{"compound": "antipolar orthorhombic Pbca ZrO2 with 3.12% uncompensated O vacancies on the O sites", "system": "clamping: polar-phase (001) plane at +2% biaxial strain, orientation: lowest in energy for this phase, cell: Zr32O62", "method": "HSE06 on r²SCAN+rVV10 geometries", "remark": "not checked against measurements", "highest filled level relative to the polar Pca21 film's (aligned at the anions) [eV]": 0.13, "lowest empty level relative to the polar Pca21 film's (aligned at the anions) [eV]": -0.21}